Computed values

We ran r2SCAN+U on CrMoF6 (Fm-3m) and found that its formation energy is -2.9 eV per atom. We ran HSE06 on BaAg2SnSe4 (I222) and found that its calculated least direct gap is 1.23 eV. We ran an optimally tuned hybrid (PBE-based) on RbAgBi2Se4 (R-3m) and found that its tuned share of exact exchange at short range is 24.0 % and its spread of the Wannier function that it's tuned on is 3.88 Å². We ran HSE06 on NaBa3AgTe3 (Pm-3m) and found that its calculated least direct gap is 1.61 eV.